one Ti atom on free-standing monolayer 1H-MoS2 with three empty S columns about one ring
functional: RPBE on r2SCAN+rVV10 geometries
remark: the same calculation in r2SCAN+rVV10 missed its lab check
binding energy at the most stable site, relative to the free atom (positive = bound): 5.71 eV
energy at the penetration transition state, referenced to the free atom: -3.68 eV
ΔE_min (ref. adatom on pristine sheet): -3.63 eV
transition-state energy for passing through the sheet, relative to an adatom on the pristine sheet: -1.60 eV

single Ga atom on free-standing monolayer 1H-MoS2 with a V_MoS3 vacancy complex (one Mo and three neighbouring S, cut from the upper face)
functional: rev-vdW-DF2 on r2SCAN+rVV10 geometries
remark: the same calculation in r2SCAN+rVV10 missed its lab check
binding energy at the most stable site, relative to the free atom (positive = bound): 2.82 eV
energy at the penetration transition state, referenced to the free atom: -2.29 eV
ΔE_min (ref. adatom on pristine sheet): -1.50 eV
transition-state energy for passing through the sheet, relative to an adatom on the pristine sheet: -0.98 eV

single Al atom on unsupported monolayer hexagonal BN with one B vacancy at 6% equibiaxial tensile strain
functional: HSE06+rVV10 on r2SCAN+rVV10 geometries
remark: the same calculation in r2SCAN+rVV10 missed its lab check
binding energy at the most stable site, relative to the free atom (positive = bound): 12.32 eV
ΔE_min (ref. adatom on pristine sheet): -11.82 eV

aluminium (Fm-3m), pair of substitutional silicon (replacing aluminum) and interstitial oxygen atoms, 4.41 Å pair in a 108-site cell, 1 host atom common to both first shells, O–Al coordination number 4
functional: PBEsol on rescaled r2SCAN geometries
remark: not checked against measurements; takes r2SCAN's k-mesh correction, which is too large for this functional
E_bind (> 0 attractive, < 0 repulsive): -0.001 eV

one Fe atom on a free-standing octahedral (1T) PtS2 monolayer missing one S atom from its upper face
functional: rev-vdW-DF2 on r2SCAN+rVV10 geometries
remark: the same calculation in r2SCAN+rVV10 missed its lab check; a lower state that displaces an atom of the sheet isn't counted
binding energy at the most stable site, relative to the free atom (positive = bound): 4.03 eV
ΔE_min (ref. adatom on pristine sheet): -1.73 eV

one Cr atom on free-standing pristine graphene, at 6% biaxial tension
functional: RPBE on r2SCAN+rVV10 geometries
remark: the same calculation in r2SCAN+rVV10 missed its lab check
binding energy at the most stable site, relative to the free atom (positive = bound): 0.31 eV
energy at the penetration transition state, referenced to the free atom: 3.29 eV

single Pb atom on freestanding monolayer 1H-MoS2 with one Mo and its six coordinating S atoms removed
functional: HSE06+rVV10 on r2SCAN+rVV10 geometries
remark: the same calculation in r2SCAN+rVV10 missed its lab check; the empty opening is metastable
binding energy at the most stable site, relative to the free atom (positive = bound): 7.14 eV
ΔE_min (ref. adatom on pristine sheet): -6.03 eV

single Cu adatom on free-standing pristine graphene under 6% biaxial tensile strain
functional: r2SCAN+rVV10
remark: this method missed its lab check
binding energy at the most stable site, relative to the free atom (positive = bound): 0.88 eV
energy at the penetration transition state, referenced to the free atom: 3.43 eV
most favorable site energy measured from bulk copper: 3.25 eV
formation energy of the pass-through transition state, referenced to bulk Cu: 7.57 eV

one molybdenum atom on free-standing monolayer 1H-WSe2 with one tungsten vacancy
functional: RPBE on r2SCAN+rVV10 geometries
remark: the same calculation in r2SCAN+rVV10 missed its lab check
binding energy at the most stable site, relative to the free atom (positive = bound): 11.18 eV
energy at the penetration transition state, referenced to the free atom: -3.21 eV
ΔE_min (ref. adatom on pristine sheet): -10.93 eV
transition-state energy for passing through the sheet, relative to an adatom on the pristine sheet: -2.96 eV

single Rh atom on freestanding monolayer 1H-MoS2 with an O_S substitutional defect in the upper face
functional: rev-vdW-DF2 on r2SCAN+rVV10 geometries
remark: the same calculation in r2SCAN+rVV10 missed its lab check
binding energy at the most stable site, relative to the free atom (positive = bound): 3.30 eV
energy at the penetration transition state, referenced to the free atom: 0.40 eV
ΔE_min (ref. adatom on pristine sheet): -0.02 eV
transition-state energy for passing through the sheet, relative to an adatom on the pristine sheet: 3.68 eV

single Li atom on free-standing graphene with a C monovacancy
functional: r2SCAN+rVV10
remark: this method missed its lab check
binding energy at the most stable site, relative to the free atom (positive = bound): 2.74 eV
energy at the penetration transition state, referenced to the free atom: 0.03 eV
most favorable site energy measured from bulk lithium: -1.12 eV
formation energy of the pass-through transition state, referenced to bulk Li: 1.65 eV
ΔE_min (ref. adatom on pristine sheet): -1.36 eV
transition-state energy for passing through the sheet, relative to an adatom on the pristine sheet: 1.42 eV

single Ir adatom on free-standing pristine graphene under 4% biaxial tensile strain
functional: HSE06+rVV10 on r2SCAN+rVV10 geometries
remark: the same calculation in r2SCAN+rVV10 missed its lab check
binding energy at the most stable site, relative to the free atom (positive = bound): 1.55 eV
energy at the penetration transition state, referenced to the free atom: 3.31 eV

one Na atom on free-standing monolayer h-BN with a four-atom hole (one N and its three neighbours)
functional: RPBE on r2SCAN+rVV10 geometries
remark: the same calculation in r2SCAN+rVV10 missed its lab check
binding energy at the most stable site, relative to the free atom (positive = bound): 2.91 eV
energy at the penetration transition state, referenced to the free atom: -2.82 eV
ΔE_min (ref. adatom on pristine sheet): -2.93 eV
transition-state energy for passing through the sheet, relative to an adatom on the pristine sheet: -2.85 eV

one Ru atom on free-standing single-layer trigonal-prismatic (1H) MoS2 with one top-face S vacancy, at 4% biaxial tensile strain
functional: RPBE on r2SCAN+rVV10 geometries
remark: the same calculation in r2SCAN+rVV10 missed its lab check
binding energy at the most stable site, relative to the free atom (positive = bound): 4.25 eV
energy at the penetration transition state, referenced to the free atom: -1.80 eV
ΔE_min (ref. adatom on pristine sheet): -1.78 eV
transition-state energy for passing through the sheet, relative to an adatom on the pristine sheet: 0.67 eV

single Ca atom on free-standing graphene with a six-atom vacancy (one ring removed) whose 6 edge atoms are each terminated by one H
functional: HSE06+rVV10 on r2SCAN+rVV10 geometries
remark: the same calculation in r2SCAN+rVV10 missed its lab check
binding energy at the most stable site, relative to the free atom (positive = bound): 0.92 eV
energy at the penetration transition state, referenced to the free atom: 0.79 eV
ΔE_min (ref. adatom on pristine sheet): -0.02 eV
transition-state energy for passing through the sheet, relative to an adatom on the pristine sheet: 1.69 eV

Rh atom adsorbed on free-standing graphene containing a divacancy with 4 N-for-C substitutions around its edge
functional: RPBE on r2SCAN+rVV10 geometries
remark: the same calculation in r2SCAN+rVV10 missed its lab check
binding energy at the most stable site, relative to the free atom (positive = bound): 6.04 eV
ΔE_min (ref. adatom on pristine sheet): -5.13 eV

one Mn atom on free-standing monolayer h-BN with a single B vacancy whose 3 rim atoms are replaced by O
functional: r2SCAN+rVV10
remark: this method missed its lab check
binding energy at the most stable site, relative to the free atom (positive = bound): 0.31 eV
energy at the penetration transition state, referenced to the free atom: 2.22 eV
most favorable site energy measured from bulk manganese: 3.15 eV
formation energy of the pass-through transition state, referenced to bulk Mn: 5.68 eV
ΔE_min (ref. adatom on pristine sheet): -0.14 eV
transition-state energy for passing through the sheet, relative to an adatom on the pristine sheet: 2.39 eV

single Sr atom adsorbed on unsupported monolayer h-BN with an O-substituted B vacancy (3 rim sites occupied by O)
functional: rev-vdW-DF2 on r2SCAN+rVV10 geometries
remark: the same calculation in r2SCAN+rVV10 missed its lab check
binding energy at the most stable site, relative to the free atom (positive = bound): 0.62 eV
energy at the penetration transition state, referenced to the free atom: 3.27 eV
ΔE_min (ref. adatom on pristine sheet): -0.40 eV
transition-state energy for passing through the sheet, relative to an adatom on the pristine sheet: 3.49 eV

single Hf atom on freestanding 1T-PtSe2 monolayer with two Se vacancies at nearest sites on opposite faces
functional: HSE06+rVV10 on r2SCAN+rVV10 geometries
remark: the same calculation in r2SCAN+rVV10 missed its lab check; a lower state that displaces an atom of the sheet isn't counted
binding energy at the most stable site, relative to the free atom (positive = bound): 8.52 eV

one nickel atom on free-standing monolayer 1H-TaS2 with one tantalum vacancy
functional: r2SCAN+rVV10 on rev-vdW-DF2 geometries
remark: this method missed its lab check; noisy, as this method makes the sheet falsely magnetic
binding energy at the most stable site, relative to the free atom (positive = bound): 7.53 eV
energy at the penetration transition state, referenced to the free atom: -7.15 eV
ΔE_min (ref. adatom on pristine sheet): -3.54 eV
transition-state energy for passing through the sheet, relative to an adatom on the pristine sheet: -3.16 eV

one Co atom on free-standing monolayer 1T-ZrS2 with two S vacancies, one in each face and as close as they can be
functional: rev-vdW-DF2 on r2SCAN+rVV10 geometries
remark: the same calculation in r2SCAN+rVV10 missed its lab check; the empty opening is metastable
binding energy at the most stable site, relative to the free atom (positive = bound): 5.02 eV
energy at the penetration transition state, referenced to the free atom: -3.41 eV
ΔE_min (ref. adatom on pristine sheet): -0.98 eV
transition-state energy for passing through the sheet, relative to an adatom on the pristine sheet: 0.63 eV

one rhodium atom on free-standing monolayer 1H-WS2 with one tungsten vacancy
functional: r2SCAN+rVV10
remark: this method missed its lab check
binding energy at the most stable site, relative to the free atom (positive = bound): 8.84 eV
energy at the penetration transition state, referenced to the free atom: -5.06 eV
most favorable site energy measured from bulk rhodium: -3.05 eV
formation energy of the pass-through transition state, referenced to bulk Rh: 0.73 eV
ΔE_min (ref. adatom on pristine sheet): -6.16 eV
transition-state energy for passing through the sheet, relative to an adatom on the pristine sheet: -2.39 eV

iridium (Fm-3m), pair of substitutional titanium (replacing iridium) and interstitial nitrogen atoms, 108-site cell, d_pair = 3.22 Å, 2 host neighbors in common, CN(N–Ir) = 4
functional: PBEsol on rescaled r2SCAN geometries
remark: not checked against measurements
E_bind (> 0 attractive, < 0 repulsive): -0.004 eV

single Sb atom on freestanding monolayer 1H-WSe2 with one W and its six coordinating Se atoms removed
functional: HSE06+rVV10 on r2SCAN+rVV10 geometries
remark: the same calculation in r2SCAN+rVV10 missed its lab check; the empty opening is metastable
binding energy at the most stable site, relative to the free atom (positive = bound): 6.67 eV
ΔE_min (ref. adatom on pristine sheet): -6.36 eV

one Sn adatom on free-standing monolayer 1H-MoS2 with one Mo replaced by Nb
functional: HSE06+rVV10 on r2SCAN+rVV10 geometries
remark: the same calculation in r2SCAN+rVV10 missed its lab check
binding energy at the most stable site, relative to the free atom (positive = bound): 2.86 eV
energy at the penetration transition state, referenced to the free atom: 3.41 eV
ΔE_min (ref. adatom on pristine sheet): -1.70 eV
transition-state energy for passing through the sheet, relative to an adatom on the pristine sheet: 4.56 eV

one Co atom on free-standing monolayer 1H-MoSe2 with one Se vacancy in the upper face
functional: HSE06+rVV10 on r2SCAN+rVV10 geometries
remark: the same calculation in r2SCAN+rVV10 missed its lab check
binding energy at the most stable site, relative to the free atom (positive = bound): 3.43 eV
energy at the penetration transition state, referenced to the free atom: 0.07 eV
ΔE_min (ref. adatom on pristine sheet): -2.31 eV
transition-state energy for passing through the sheet, relative to an adatom on the pristine sheet: 1.19 eV

isolated V atom on substrate-free 1H-MoS2 single layer with a same-side S vacancy pair on nearest-neighbour sites of the upper face
functional: RPBE on r2SCAN+rVV10 geometries
remark: the same calculation in r2SCAN+rVV10 missed its lab check
binding energy at the most stable site, relative to the free atom (positive = bound): 3.90 eV
energy at the penetration transition state, referenced to the free atom: -1.29 eV
ΔE_min (ref. adatom on pristine sheet): -1.88 eV
transition-state energy for passing through the sheet, relative to an adatom on the pristine sheet: 0.73 eV

isolated Ir atom on substrate-free 1H-WS2 single layer with a same-side S vacancy pair on nearest-neighbour sites of the upper face
functional: HSE06+rVV10 on r2SCAN+rVV10 geometries
remark: the same calculation in r2SCAN+rVV10 missed its lab check
binding energy at the most stable site, relative to the free atom (positive = bound): 5.70 eV
ΔE_min (ref. adatom on pristine sheet): -3.01 eV

one Ti atom on free-standing pristine graphene, at 2% biaxial tension
functional: HSE06+rVV10 on r2SCAN+rVV10 geometries
remark: the same calculation in r2SCAN+rVV10 missed its lab check
binding energy at the most stable site, relative to the free atom (positive = bound): 1.58 eV
energy at the penetration transition state, referenced to the free atom: 5.33 eV

single Sb atom on suspended h-BN monolayer with a tetravacancy centred on one N whose 6 edge atoms are substituted by O
functional: r2SCAN+rVV10
remark: this method missed its lab check
binding energy at the most stable site, relative to the free atom (positive = bound): 0.21 eV
energy at the penetration transition state, referenced to the free atom: 2.26 eV
most favorable site energy measured from bulk antimony: 2.58 eV
formation energy of the pass-through transition state, referenced to bulk Sb: 5.05 eV
ΔE_min (ref. adatom on pristine sheet): -0.05 eV
transition-state energy for passing through the sheet, relative to an adatom on the pristine sheet: 2.42 eV

Cu (Fm-3m), Rh-C pair (Rh on Cu's site and interstitial C), 108-site supercell, 4.07 Å apart, sharing 1 host neighbour, C beside 6 Cu
functional: r2SCAN
remark: not checked against measurements; may not be converged with the k-mesh
E_bind (> 0 attractive, < 0 repulsive): 0.007 eV

one Mn atom on a free-standing octahedral (1T) TiS2 monolayer missing one S atom from its upper face
functional: RPBE on r2SCAN+rVV10 geometries
remark: the same calculation in r2SCAN+rVV10 missed its lab check; a site away from the opening is lower
binding energy at the most stable site, relative to the free atom (positive = bound): 2.85 eV
ΔE_min (ref. adatom on pristine sheet): 0.17 eV